Formula & Case & Functional & Remark & Result \\
\hline
SiH$_4$ on the clean TiO$_2$-terminated tetragonal SrTiO$_3$(001) surface & 0.83 intact molecules per nm² & r2SCAN+rVV10 & the real surface's reconstruction is left out & deformation energy of the surface 0.90 eV; deformation energy of the adsorbate 2.47 eV; interaction energy of the deformed adsorbate and surface -4.76 eV; nonlocal dispersion term of the adsorption energy -0.22 eV; zero-point energy change on adsorption 0.12 eV; highest harmonic wavenumber of the adsorbate 2208 cm-1 \\
gas-phase reaction Hf(MeCp)2(CH3)2 + Si(NH2)4 → Hf(MeCp)2(CH3)(NH2) + Si(CH3)(NH2)3 & second reactant: a molecular model of an amino group; surface modeled: silicon nitride & PBE0-D3(BJ)//ωB97X-D3(BJ) & not checked against measurements; another of the model's groups binds in the highest saddle, which may lie too low; part of the path wasn't followed, so the barrier may be higher & activation enthalpy at 298 K (from separated reactants, singlet path) 88.5 kJ/mol \\
Gd-doped tetragonal (P42/nmc) HfO$_2$ with Gd on 6.25% of cation sites and compensating vacancies on 1.56% of O sites & zero stress, one Hf$_{30}$Gd$_2$O$_{63}$ special quasirandom structure (SQS) & HSE06 on r2SCAN+rVV10 geometries & the same calculation in r2SCAN+rVV10 missed its lab check & energy relative to the polar Pca21 phase 37.9 meV per formula unit \\
an isolated pair of neutral C and Mn atoms & lowest electronic state found, relative to the separate atoms & scalar-relativistic r2SCAN & not checked against measurements & interaction energy (0.8 Å apart) 52.83 eV; interaction energy (0.9 Å apart) 27.94 eV; interaction energy (1 Å apart) 13.97 eV; interaction energy (1.1 Å apart) 5.942 eV; interaction energy (1.2 Å apart) 1.237 eV; interaction energy (1.3 Å apart) -1.462 eV \\
SiClF$_2$(ads) → SiClF(ads) + F(ads) on Si-terminated tetragonal WSi$_2$(112) & - & harmonic transition-state theory on r2SCAN+rVV10//rev-vdW-DF2 & the same calculation in rev-vdW-DF2 missed its lab check on barriers; the surface itself rearranges & log10 of the forward rate constant in s⁻¹ (200 °C) 8.9; log10 of the forward rate constant in s⁻¹ (300 °C) 9.5; log10 of the forward rate constant in s⁻¹ (400 °C) 9.9; log10 of the backward rate constant in s⁻¹ (300 °C, per site at unit coverages) 7.5 \\
Si(100)-(2×1) with two Cl atoms per dimer, one at each end & O atom (in O2S; bonded to S, and to Si of the surface) of reacted SO2 (inserted into a surface Si-Si bond), surface coverage 0.85 nm⁻² & PBEsol ΔSCF on r2SCAN+rVV10 geometries & its lab check passed, but had no case like this; other products may be lower & core-level O 1s binding energy (from the vacuum level of the adsorbate-free surface, calibrated to one measured line) 537.44 eV \\
the aqueous cleavage of the V-O bond of VO(OH)2-OVO(OH)2 (a cluster model of V2O5) by HF & 3 further explicit waters, etchant at 1 mol/L, a path on which the metal first binds the new group & ωB97M-V/SMD//B3LYP-D4 & this method missed its lab check; the metal has fewer neighbors than in many solids, so may react far more easily than its film; the metal may hold too few waters; ωB97M-V's barriers on metals are below measured ones; forms with a further bridge, which can be much lower, were left out & gas-phase electronic part of the Gibbs energy barrier at 25 °C 43.4 kJ/mol; continuum solvation part of the Gibbs energy barrier at 25 °C -67.5 kJ/mol; zero-point part of the Gibbs energy barrier at 25 °C 19.7 kJ/mol; thermal enthalpy part of the Gibbs energy barrier at 25 °C -5.2 kJ/mol; entropic (-TΔS) part of the Gibbs energy barrier at 25 °C 65.3 kJ/mol \\
SiO$_2$(101) (α-cristobalite, 4.9 single silanols/nm²) & band of the antisymmetric C-H stretch of CH3 bonded to Si (4 modes per cell) at the reacting site after the step O-H* + SiMe3Cl → O-SiMe2Cl* + CH4, 1.6 nm² supercell & r2SCAN+rVV10 & the product may have lower forms & mean length of the stretching bonds 1.093 Å; Cartesian force constant between the bond's two atoms (along the bond) 30.4 eV/Å² \\
process H$_2$O + SiH$_3$(GeH$_3$) → SiH$_2$(OH)(GeH$_3$) + H$_2$ in the aqueous phase & non-ionized species at 1 mol·L⁻¹ in pure water, solvent not modeled explicitly & LC-ωPBE-D3(BJ)/SMD//B3LYP-D4 & checked against only a few measurements & Gibbs energy of reaction at 25 °C -45.7 kJ/mol \\
(31$\bar{4}$1) twinning boundary in Os (hcp) & - & LAK + Landauer transport & the same calculation in r2SCAN missed its lab check & specific resistance 1.79 fΩ m²; mean electron reflection probability 67.1 %; Landauer conductance per area 0.3758 ×10¹⁵ S/m² \\
electron-impact cracking of WO$_2$Br$_2$ gas to WO$_2$Br⁺ + Br + 2e⁻ & - & ωB97M-V//ωB97X-D3(BJ) & not checked against measurements & thermochemical threshold energy at 0 K 13.27 eV \\
pristine W(110) & reaction nPrCOOH → C4H7O* + O* + H* (in which further bonds part too; nPrCOOH = butanoic acid), 1.13 nm² surface unit cell & optB88-vdW//r2SCAN+rVV10 & not checked against measurements; other bonds change too & reaction energy (from the separated reactants to the adsorbed products, with the surface annealed) -4.55 eV \\